Computed values

At the LDA level, the Ba4Ti3O10 member of the Ruddlesden-Popper homologous series ((001) film at 0% biaxial strain, space group Fmm2) (remark: not checked against measurements) shows an elastic strain energy relative to the stress-free state of 0.0 meV per formula unit and a mean in-plane stress σ_∥ (tension positive) of 0.0 GPa.
At the r2SCAN+rVV10 level, the perovskite modification of KNbO3 ((110) film at +2% biaxial strain, space group Cm) (remark: not checked against measurements; functionals give different space groups; one mode may be slightly unstable) shows an elastic strain energy relative to the stress-free state of 37.5 meV per formula unit and a mean in-plane stress σ_∥ (tension positive) of 4.6 GPa.